Calculated properties

DFT-r2SCAN run on monoclinic Cu₄HgSn (space group C2/m, No. 12) finished: volume = 15.0 Å³/atom
r2SCAN+rVV10 run on orthorhombic ordered SnSe₀.₅Te₀.₅ (space group Pmn2₁, No. 31) finished: volume = 30.0 Å³/atom
EAM (force field) run on trigonal Ag₇Cu₂ (space group P-31m, No. 162), at 12 GPa finished: volume = 14.8 Å³/atom
PET-MAD-S 1.6+D3(BJ) (machine-learned potential) run on GeBiSe (space group C2/m) finished: volume = 29.9 Å³/atom